NaAgSnTe2 [P4/nmm], (111) surface / r2SCAN+rVV10 / surface energy per unit area: 0.4 J m⁻²
KCuZrSe₃ [#63], (010) surface / DFT (r2SCAN) (remark: may be polar) / surface energy per unit area: 0.7 J m⁻²
BaGa [#63] / r2SCAN+rVV10 / mean atomic volume: 34 Å3/atom
Ir₂Ga [#6] / DFT (r2SCAN) / compression modulus: 282 GPa
CaB6 [Pm-3m] / DFT (r2SCAN) / D_calc: 2.46 g cm⁻³ / decomposition energy (negative if stable): -143 meV per atom / cohesion energy: 6.06 eV atom⁻¹ / total density of states (TDOS) at EF: 0.02 per eV per atom [experiment: density 2.43 g/cm³ (288 K)]
KIrS₂ [#164], (101̄0) surface / DFT (r2SCAN) / VBM depth below vacuum: 3.4 eV
ErCo₃Si₂ [#12] / DFT (r2SCAN) / elastic shear modulus: 86 GPa / modulus of elasticity in tension: 215 GPa
MgHf₁₈N₁₂S₁₅ [#8] / DFT (r2SCAN) / mean atomic volume: 16 Å3/atom
Hf₃Sn₂N₂ [#166], (0001) surface, slab: large / DFT (r2SCAN) / E_ads(H) from r2SCAN: 0.13 eV
Zn₈TeSe₄S₃ [#156] / DFT (r2SCAN) / net magnetization: 0.0 μ_B/atom
LuNi4Si [Cmmm] / DFT (r2SCAN) / D_calc: 9.36 g cm⁻³ / decomposition energy (negative if stable): -37 meV per atom / cohesion energy: 5.20 eV atom⁻¹ / total density of states (TDOS) at EF: 0.57 per eV per atom
BaZnAl₄Si₂ [#123] / DFT (r2SCAN) / net magnetization: 0.0 μ_B/atom
NbRe₂Al [#225] / DFT (r2SCAN) / enthalpy of formation: -0.2 eV atom⁻¹
Ca₂PbZrO₆ [#148] / DD-r2SCANH with spin-orbit coupling / calculated band gap Eg: 4.5 eV
Ir₃Pt₁₉Cu₂Si₁₂ [#111] / DFT (r2SCAN) / net magnetization: 0.0 μ_B/atom
NaMg2Ti2Nb6N11 [R-3m] / DFT (r2SCAN) / net magnetization: 0.0 μ_B/atom